Simulation summary

cubic C1 Hf2 Rh6 (Fm$\bar{3}$m) | HSE06 | electronic density of states near the Fermi level (within about 0.2 eV) 0.392 states/eV per atom
tetragonal Al1 Ge4 Ni3 Y2 (P$\bar{4}$m2) | vdW-DF-cx (remark: doubtful) | electronic density of states near the Fermi level (within about 0.2 eV) 0.328 states/eV per atom
cubic BaFeO3 (Pm-3m), -1.2% uniaxial strain along [111] | optPBE-vdW | electronic density of states near the Fermi level (within about 0.2 eV) 0.249 states/eV per atom | spin polarization P close to the Fermi level -22.84 % | maximum atom-resolved spin moment 2.838 μB | strain energy 1.592 meV/atom | uniaxial stress (+ tensile, − compressive) -3.274 GPa
fluorite-type FeSi$_2$, (111) in-plane biaxial strain of +1.5% | MS-B86bl | electronic density of states near the Fermi level (within about 0.2 eV) 0.852 states/eV per atom | mean carrier speed at the Fermi energy 4.127 10⁵ m/s | strain energy 3.378 meV/atom | average of the two in-plane principal stresses (tension taken as positive) 2.802 GPa